transition-state theory on optB88-vdW//r2SCAN+rVV10 (no better than guessing on published processes) gives the initial uptake of tricarbonyl(1,3-cyclohexadiene)ruthenium after the inhibitor butylphosphonic acid (100 Pa; a layer with a one-molecule gap in each cell wherever it stays) on bare TiN(100) versus amorphous SiO2 with 4.1 OH per nm² (precursor at 10 Pa) (remark: r2SCAN+rVV10 missed its lab check on sticking probabilities; first steps on ideal surfaces, not a film's selectivity; one patch of a glass that a learned potential made; the slab has a lower form; this approach missed its lab check on selectivity; uptake on TiN(100) may be too low) a log₁₀ of the uptake-rate ratio of TiN(100) to SiO₂ at 150 °C of -32.0, a log₁₀ of the uptake-rate ratio of TiN(100) to SiO₂ at 250 °C of -26.3 and a log₁₀ of the uptake-rate ratio of TiN(100) to SiO₂ at 350 °C of -22.4.